Computed values

SrSb2SnO6 in R3, no. 146, uniaxial [0001] strain of +4.5%, laterally clamped; evGW@r2SCAN; computed E_gap: 5.45 eV
Pb2Fe2OS2F2 in I4/mmm, -2% biaxial strain in the (001) plane; DFT (r2SCAN) (remark: doubtful: the run may have ended in a false, metastable or unconverged electronic or spin state); computed E_gap: 0.00 eV